First-principles data

crystal	space group	system	functional	result
Nb2C	Pnma	-	DFT-r2SCAN	resistivity at 300 K of a square wire 8 nm wide in r2SCAN, with any correction for spin-orbit coupling 66.9 μΩ cm; Drude lifetime of the electrons at 300 K in r2SCAN, with any correction for spin-orbit coupling 26.8 fs; phonon-limited resistivity at 77 K by Ziman's formula in r2SCAN, with any correction for spin-orbit coupling 3.74 μΩ cm; plasma energy in r2SCAN, with any correction for spin-orbit coupling 2.24 eV; rise of the phonon-limited resistivity with temperature at 300 K in r2SCAN, with any correction for spin-orbit coupling 0.417 % per K; ratio of the highest to the lowest resistivity by direction in r2SCAN, with any correction for spin-orbit coupling 1.40
Li7Mg2	P-31m	-	DFT-r2SCAN	resistivity at 300 K of a square wire 8 nm wide in r2SCAN, with any correction for spin-orbit coupling 25.1 μΩ cm; Drude lifetime of the electrons at 300 K in r2SCAN, with any correction for spin-orbit coupling 12.5 fs; phonon-limited resistivity at 77 K by Ziman's formula in r2SCAN, with any correction for spin-orbit coupling 1.52 μΩ cm; plasma energy in r2SCAN, with any correction for spin-orbit coupling 5.77 eV; rise of the phonon-limited resistivity with temperature at 300 K in r2SCAN, with any correction for spin-orbit coupling 0.379 % per K; ratio of the highest to the lowest resistivity by direction in r2SCAN, with any correction for spin-orbit coupling 1.04
Nb3AlC2	P63/mmc	spin-orbit: if heavy	DFT-r2SCAN	resistivity at 300 K of a square wire 8 nm wide in r2SCAN, with any correction for spin-orbit coupling 81.3 μΩ cm
CrB-type BV	-	-	DFT-r2SCAN	resistivity at 300 K of a square wire 8 nm wide in r2SCAN, with any correction for spin-orbit coupling 22.4 μΩ cm; Drude lifetime of the electrons at 300 K in r2SCAN, with any correction for spin-orbit coupling 28.1 fs; phonon-limited resistivity at 77 K by Ziman's formula in r2SCAN, with any correction for spin-orbit coupling 0.36 μΩ cm; plasma energy in r2SCAN, with any correction for spin-orbit coupling 4.15 eV; rise of the phonon-limited resistivity with temperature at 300 K in r2SCAN, with any correction for spin-orbit coupling 0.494 % per K; ratio of the highest to the lowest resistivity by direction in r2SCAN, with any correction for spin-orbit coupling 1.53
CoGa3	P42/mnm	-	DFT-r2SCAN	resistivity at 300 K of a square wire 8 nm wide in r2SCAN, with any correction for spin-orbit coupling 118.1 μΩ cm; Drude lifetime of the electrons at 300 K in r2SCAN, with any correction for spin-orbit coupling 10.9 fs; phonon-limited resistivity at 77 K by Ziman's formula in r2SCAN, with any correction for spin-orbit coupling 13.84 μΩ cm; plasma energy in r2SCAN, with any correction for spin-orbit coupling 2.52 eV; rise of the phonon-limited resistivity with temperature at 300 K in r2SCAN, with any correction for spin-orbit coupling 0.350 % per K; ratio of the highest to the lowest resistivity by direction in r2SCAN, with any correction for spin-orbit coupling 1.04
B2LaNi2	I4/mmm	spin-orbit: if heavy	DFT-r2SCAN	resistivity at 300 K of a square wire 8 nm wide in r2SCAN, with any correction for spin-orbit coupling 31.0 μΩ cm
NbSiZr	I4/mmm	spin-orbit: if heavy	DFT-r2SCAN	resistivity at 300 K of a square wire 8 nm wide in r2SCAN, with any correction for spin-orbit coupling 33.1 μΩ cm
B2BeNi5	I4/mcm	-	DFT-r2SCAN	resistivity at 300 K of a square wire 8 nm wide in r2SCAN, with any correction for spin-orbit coupling 33.4 μΩ cm; Drude lifetime of the electrons at 300 K 16.0 fs; phonon-limited resistivity at 77 K by Ziman's formula in r2SCAN, with any correction for spin-orbit coupling 3.32 μΩ cm; plasma energy in r2SCAN 3.44 eV; rise of the phonon-limited resistivity with temperature at 300 K in r2SCAN, with any correction for spin-orbit coupling 0.399 % per K; ratio of the highest to the lowest resistivity by direction in r2SCAN, with any correction for spin-orbit coupling 1.16